{"formula": "pyrochlore Mn2Tl2O7", "xc": "DFT-HSE06", "HSE06 band gap [eV]": 1.19, "experiment": "optical gap = 1.6 eV (pyrochlore, 295 K, onset of optical conductivity, with absorption tail below, reflectance)"}